First-principles data

formula  system  method  remark  F-Al ICOHP (avg.), added F attached to 1 Al [eV]  mean BO(F–Al) by ICOBI, added F bonded to 1 Al
rearranged form of fluorinated α-Al2O3(1-102), with terminal F and bridging F, after replacing 1.6 O per nm² by 2 F each  surface area of 1.22 nm² per cell  r²SCAN+rVV10  a rebuilt layer, which a real surface needn't reach; from a provisional projection  -7.69  0.67